DFT results

Compound & Symmetry & Method & Atomic volume [Å3/atom] \\
\hline
Cs2SnI4 & I4/mmm, tetragonal & r²SCAN+rVV10 & 51 \\
NaBa4Bi3O12 & Im-3m & r²SCAN & 16 \\
HgGa4As4Se & R3m, rhombohedral & r²SCAN+rVV10 & 24 \\
Be2B3P7O24 & P2, monoclinic & r²SCAN+rVV10 & 11 \\